Computed values

Compound & Space group & System & Method & Remark & Calculated electronic band gap [eV] & measured \\
\hline
CoNiAlSi$_2$ & P2/m, #10 & 1 + 1 superlattice & PBEsol+DMFT & - & 0.0 & - \\
NbSeS & R3m, #160 & 4 + 4 superlattice & HSE12 & - & 0.0 & - \\
CdZn$_5$Se$_3$S$_3$ & R3, #146 & 1 + 1 superlattice & HSE & - & 2.3 & - \\
ScPtPdCd & I-4m2 & - & vdW-DF-cx & - & 0.0 & - \\
ZrGeO4 & I41/amd & - & QSGW & - & 7.9 & - \\
CeCuSi & P6$_3$/mmc, #194 & - & HSE & - & 0.0 & - \\
YCu$_3$As$_2$ & P-3m1, #164 & - & SCAN+rVV10 & - & 0.0 & - \\
BaAt$_2$ & P-3m1, #164 & - & r²SCAN+D3(BJ) & - & 3.5 & - \\
tin disulfide (SnS$_2$) & I-42d, #122 & - & GW (G₀W₀@HSE06) & - & 3.8 & SnS2 (P-3m1): band gap = 2.2 eV (n-type) \\
Zr$_6$Si$_2$BC & Amm2, #38 & 2 + 2 superlattice & r²SCAN-L & - & 0.0 & - \\
CrRu$_2$ZnGa & P4/mmm, #123 & 1 + 1 superlattice & GGA-PBEsol & - & 0.0 & - \\
ZrCuSiP & P4/nmm & - & WC & - & 0.0 & - \\
SnZnS2 & - & sheet, two layers, parallel, S over a hollow & HISS & - & 0.0 & - \\
CaBeSbH & P3m1, #156 & - & r²SCAN & - & 1.6 & - \\
Sc$_3$Cu$_2$ & P-3m1, #164 & - & HSE & - & 0.0 & - \\
body-centered tetragonal indium & - & - & HSE12s & - & 0.0 & band gap = 0 eV (a metal, no gap) \\
TlRbLi2Se2 & P4mm & - & HSE & - & 2.2 & - \\
SrYLuH$_8$ & Pmmm, #47 & 1 + 1 superlattice & r²SCAN & - & 0.0 & - \\
LaRuIrAsSi & P4mm, #99 & 2 + 2 superlattice & HSE & - & 0.0 & - \\
NdCo2In & Pmma & - & PBEsol+DMFT & 4f levels left out & 0.0 & - \\
TaNbS & P4mm, #99 & 1 + 1 superlattice & rVV10 & - & 0.0 & - \\
VCo2Si3 & R3m & - & r²SCAN & - & 0.0 & - \\
Sc$_4$AuCuAgCd & R3m, #160 & 1 + 1 superlattice & HSE12s & - & 0.0 & - \\
CaLaTe$_2$ & P4/mmm, #123 & - & HSE & - & 0.0 & - \\
SrCaAu$_2$Zn$_2$ & P2$_1$/c, #14 & 2 + 2 superlattice & r²SCAN & - & 0.0 & - \\
Ni$_4$InSb & F-43m, #216 & - & r²SCAN & - & 0.0 & - \\
Ca$_2$Pt$_2$Zn & Immm, #71 & - & r²SCAN & - & 0.0 & - \\
Ag4Au2InSn & P3m1 & 1 + 1 superlattice & TPSS & - & 0.0 & - \\
YCu$_3$AsP & P-3m1, #164 & 2 + 2 superlattice & WC & - & 0.0 & - \\
Cu$_3$C & R-3c, #167 & - & TM & - & 0.0 & - \\
Ga$_4$AsPSb$_2$ & C2/m, #12 & 1 + 1 superlattice & GGA-PBEsol & - & 0.0 & - \\
TaN & P63/mmc & - & GGA-PBEsol & - & 0.0 & TaN (ε, hexagonal, P-62m): band gap = 0 eV (a metal, no gap) \\